According to optB88-vdW//r2SCAN+rVV10, the reaction C4H12NOSi* + H2 → C4H13NOSi + H* at a full inhibitor layer of bis(dimethylamino)dimethylsilane (bound by SiMe2(NMe2)2 + H* → SiC4H12N* + C2H7N; 1.9 per nm²) on amorphous-like RuO₂ layer on Ru(0001) with 3.8 surface OH per nm² (modelling Ru's native oxide) (1.57 nm² cell) (remark: r2SCAN+rVV10 missed its lab check on layers' densities and losses; its electronic state is in doubt; one patch of a glass that a learned potential made; the reference surface relaxed to a lower form; the surface rearranged as it relaxed) has an activation barrier relative to the adsorbed state of 0.29 eV, a transition-state energy relative to the separated reactants of 0.21 eV, a ΔE_rxn (separated reactants → adsorbed products) of -0.51 eV, a ΔE_rxn (separated reactants → separated products) of 1.12 eV and a desorption energy E_des of the gas-phase product of 1.64 eV.
According to HSE06-D3(BJ)//r2SCAN+rVV10, the reaction O-H* + HfCl4 → O-HfCl3* + HCl at a full inhibitor layer of butanethiol (bound by BuSH + OH* → C4H9S* + H2O; 3.8 per nm²), less one molecule per cell, on hydroxylated monoclinic HfO2(-111), with 2.3 terminal OH and 2.3 bridging OH per nm² (1.31 nm² cell) (remark: not checked against measurements; from a constrained structure, not a true saddle) has a transition-state energy relative to the separated reactants of -1.66 eV, an activation barrier relative to the adsorbed state of 0.70 eV and a shift of the transition-state energy by the inhibitor, inhibited less uninhibited surface, each at its best site of 0.99 eV.
According to transition-state theory on r2SCAN+rVV10, H2O adsorbed on a full inhibitor layer of CF3COOH (bound by CF3COOH → C2O2F3* + ½ H2; 6.3 per nm²) on pristine Ru(0001) (1.57 nm² cell, gas at 10 Pa) (remark: this method missed its lab check on layers' densities and losses) has a lg θ_eq for molecular adsorption at 250 °C, with no reactions considered of -0.8.
According to HSE06-D3(BJ)//r2SCAN+rVV10, H2 adsorbed on AlN(0001), with NH2 on three in four of the top Al atoms and NH3 on the rest, carrying the product of Mo(cht)(CO)3 → Mo(cht)(CO)2* + CO (1.00 nm² cell) (remark: not checked against measurements; the polar slab has an unscreened field) has a molecular ΔE_ads (negative for binding) of -0.10 eV.
According to rev-vdW-DF2//r2SCAN+rVV10, Mo(CO)6 adsorbed on a full inhibitor layer of N,N-dimethylaniline (bound by PhNMe2 → C8H10N* + ½ H2; 2.2 per nm²) on TiN(100) (clean surface) (1.78 nm² cell) (remark: not checked against measurements) has a molecular ΔE_ads (negative for binding) of -0.40 eV.
At the r2SCAN+rVV10 level, the reaction N-H* + Ru(EtCp)2 → N-Ru(EtCp)* + EtCpH (Ru(EtCp)2 = bis(ethylcyclopentadienyl)ruthenium) at a full inhibitor layer of (3-aminopropyl)triethoxysilane (bound by APTES → SiC9H22NO3* + H*; 1.7 per nm²) on NH₂/NH-terminated amorphous Si₃N₄ (4.3 NH₂/nm², 4.3 NH/nm²) (1.16 nm² cell) (remark: an unconfirmed saddle; one patch of a glass that a learned potential made; the reference layer relaxed to a lower form; the slab has a lower form) shows a Bader charge of the reacting N atom at the transition state of -1.59 e, a Bader charge of the reacting H atom at the transition state of 0.30 e, a Bader charge of the reacting Ru atom at the transition state of 0.76 e and a Bader charge of the reacting C atom at the transition state of -0.16 e.
At the optB88-vdW//r2SCAN+rVV10 level, the reaction MoO2(acac)* + H2 → MoHO2* + Hacac on hydroxylated monoclinic ZrO2(-111), with 4.5 bridging OH per nm², carrying the product of O-H* + MoO2(acac)2 → O-MoO2(acac)* + Hacac (1.33 nm² cell) (remark: not checked against measurements) shows an activation barrier relative to the adsorbed state of 1.50 eV, a transition-state energy relative to the separated reactants of 1.32 eV, a ΔE_rxn (separated reactants → adsorbed products) of 0.74 eV, a ΔE_rxn (separated reactants → separated products) of 1.60 eV and a desorption energy E_des of the gas-phase product of 0.86 eV.
According to r2SCAN+rVV10, the reaction F* + MoCl5 → Cl* + MoFCl4 on amorphous Al2O3 with 7.2 F per nm² (1.11 nm² cell) (remark: this method missed its lab check on barriers; includes a rearrangement of the surface; one patch of a glass that a learned potential made; other bonds change too; the adsorbed molecule has a nearly broken bond; the slab has a lower form) has an activation barrier relative to the adsorbed state of 0.33 eV.
According to transition-state theory on optB88-vdW//r2SCAN+rVV10, tetrakis(dimethylamido)hafnium adsorbed on a full inhibitor layer of 3-hexyne (bound by hexyne + H* → C6H11*; 2.8 per nm²), less one molecule per cell, on wurtzite CoO(0001) with 5.7 bridging OH per nm² (a model of cobalt's native oxide) (1.40 nm² cell) (remark: not checked against measurements; it binds more strongly between the inhibitors; rates may be too high at low temperature; this method nearly closes the oxide's gap; with estimated vibrations) has an Arrhenius activation energy E_a,des for desorption of the intact molecule, T = 250 °C of 1.08 eV, a decadic logarithm of the molecular desorption rate constant in s⁻¹ at 150 °C of 6.2, a decadic logarithm of the molecular desorption rate constant in s⁻¹ at 250 °C of 8.7 and a decadic logarithm of the molecular desorption rate constant in s⁻¹ at 350 °C of 10.4.
According to transition-state theory on r2SCAN+rVV10, the reaction [C2H3O2]* + Ru(acac)3 → acac* + [C2H3O2]Ru(acac)2 (Ru(acac)3 = tris(acetylacetonato)ruthenium) at a full inhibitor layer of acetic acid (bound by AcOH + OH* → C2H3O2* + H2O; 3.4 per nm²), less one molecule per cell, on OH-terminated amorphous SiO₂ (4.1 OH nm⁻²) (1.45 nm² cell, gas at 10 Pa) (remark: not checked against measurements; crowded by its periodic images; one patch of a glass that a learned potential made; the slab has a lower form; with estimated vibrations) has a common logarithm of the net per-site reaction rate in s⁻¹ at 150 °C, competition from other reactions ignored of -17.8, a common logarithm of the net per-site reaction rate in s⁻¹ at 250 °C, competition from other reactions ignored of -15.4 and a common logarithm of the net per-site reaction rate in s⁻¹ at 350 °C, competition from other reactions ignored of -13.7.
At the transition-state theory on rev-vdW-DF2//r2SCAN+rVV10 level, the reaction Ge-H* + MoF6 → Ge-MoF5* + HF on Ge(100) (2×1) reconstructed surface with every dimer atom capped by one H (1.28 nm² cell, gas at 10 Pa) (remark: this method missed its lab check on sticking probabilities; an electron probably moves on adsorption; the path was followed in a higher electronic state; with estimated vibrations) shows a log10 of the forward rate constant from the adsorbed state (s⁻¹) at 250 °C of -3.2.
According to r2SCAN+rVV10, (cyclopentadienyl)trimethoxohafnium adsorbed on a full inhibitor layer of butanethiol (bound by BuSH → C4H9S* + ½ H2; 6.1 per nm²) on pristine W(110) (1.48 nm² cell) (remark: not checked against measurements) has a molecular ΔE_ads (negative for binding) of -0.45 eV.